Calculated properties

Compound  Symmetry  Case  Functional  Remark  Result
KSeO2F (potassium fluoroselenite)  P21/m, #11  -  HSE06  -  shortest Se–neighbor distance in the first coordination shell 1.634 angstrom; distance from selenium to the furthest atom in its first coordination sphere 1.634 angstrom
AlCNNb3  P-3m1, #164  -  PBEsol  -  near-Fermi-level density of states (DOS, window half-width ≈ 0.4 eV) 0.422 states/eV per atom; VRH shear modulus G 122.2 GPa; E_VRH 308.7 GPa; elastic stiffness coefficient c11 361.0 GPa; elastic stiffness coefficient c12 152.0 GPa; elastic stiffness coefficient c13 143.7 GPa
C3Nb2W2  Imm2, #44  -  PET-OMat-S (machine-learned potential)  -  B0 282 GPa
Li4RaSb2  R-3m, #166  +0.5% biaxial strain parallel to (0001)  PBEsol  -  calculated minimum vertical band gap 1.016 eV
InSSb3Se5  Cm, #8  -  r²SCAN+D3(BJ)  -  conduction-band effective mass 0.27 m₀
HfRh2Pt  P4/mmm  -  HSE06  -  θD from elastic constants 403.9 K
IrNaSe2  R-3m, #166  -  RS-DDH  -  calculated minimum vertical band gap 1.502 eV
Al7Ru  Fmmm, #69  -  PBEsol  -  VRH shear modulus G 64.89 GPa; E_VRH 164.4 GPa; νH 0.267; vL (polycrystal) 7.134 km s⁻¹; transverse wave speed cT in a polycrystalline solid 4.024 km s⁻¹; θD from elastic constants 540.2 K
HfZrS3Te  Cm  +1.5% biaxial strain in the (100) plane  vdW-DF-C09  doubtful: the gap is so narrow that the bands may be crossed or inverted  calculated minimum vertical band gap 0.250 eV
AuNiRh4  P4/mmm, #123  -  PBEsol  -  crystal density 13.56 g/cc; average nearest-neighbour interatomic distance 2.606 angstrom; a 2.698 angstrom; lattice constant c 11.22 angstrom; Rh-site bond length averaged over the 12 nearest neighbours 2.675 angstrom
Al2Ga3InP6  C222, #21  -  PBEsol  -  static εr 12.1
Ag2HgS4Sn  I-42m, #121  -  MACE-MPA-0 (machine-learned potential)  -  B0 48 GPa